| compound | symmetry | case | method | p-type Seebeck coefficient S (10¹⁹ cm⁻³, 300 K, CRTA) [uV/K] | conductivity mass of holes (p = 10¹⁹ cm⁻³, T = 300 K) [m₀] | hole Fermi-surface complexity factor (carrier density 10¹⁹ cm⁻³, T = 300 K) | maximum p-type power factor at 300 K (τ = 10 fs) [μW/(cm K²)] | maximum p-type power factor along the best axis at 300 K (τ = 10 fs) [μW/(cm K²)] | ratio of the maximum p-type power factor along the best axis to the worst-axis power factor at the same carrier concentration and 300 K |
|---|---|---|---|---|---|---|---|---|---|
| TiZnCu<sub>2</sub>S<sub>4</sub> | I-4, no. 82 | temperature: 300, bands: hse06, doping: 19 | Boltzmann transport at a constant relaxation time (r2SCAN's bands fitted to HSE06's, with spin-orbit coupling) | 483 | 1.57 | 4.5 | 24.0 | 28.1 | 1.8 |
| PtGeTe | Pca2<sub>1</sub>, no. 29 | temperature: 300, bands: hse06, doping: 19 | Boltzmann transport at a constant relaxation time (r2SCAN's bands fitted to HSE06's, with spin-orbit coupling) | 219 | 0.23 | 3.5 | 28.4 | 35.6 | 1.3 |
| SnCaSe<sub>2</sub> | I4<sub>1</sub>/amd, no. 141 | temperature: 300, bands: hse06, doping: 19 | Boltzmann transport at a constant relaxation time (r2SCAN's bands fitted to HSE06's, with spin-orbit coupling) | 264 | 0.15 | 11.8 | 16.6 | 24.5 | 29.3 |
| arsenic(III) telluride | P2<sub>1</sub>/c, no. 14 | temperature: 300, bands: hse06, doping: 19 | Boltzmann transport at a constant relaxation time (r2SCAN's bands fitted to HSE06's, with spin-orbit coupling) | 340 | 0.49 | 4.9 | 13.0 | 29.7 | 9.8 |
| cubic germanium monotelluride | - | temperature: 300, bands: hse06, doping: 19 | Boltzmann transport at a constant relaxation time (r2SCAN's bands fitted to HSE06's, with spin-orbit coupling) | 177 | 0.05 | 19.0 | 53.7 | 53.7 | 1.0 |
| CdSb<sub>2</sub> | I4<sub>1</sub>22, no. 98 | temperature: 300, bands: hse06, doping: 19 | Boltzmann transport at a constant relaxation time (r2SCAN's bands fitted to HSE06's, with spin-orbit coupling) | 255 | 0.32 | 3.2 | 24.5 | 29.1 | 1.8 |